[r2SCAN+rVV10] free-standing rutile (P42/mnm) TiO2(100) slab with 6 cation layers, 2×2 slab, +2 O (as peroxide) per surface per 54 Å² cell (remark: not checked against measurements; these methods wrongly put other TiO2 phases below rutile): excess energy over bulk rutile (space group P42/mnm) and isolated O2 at 0 K = 382.1 meV per cation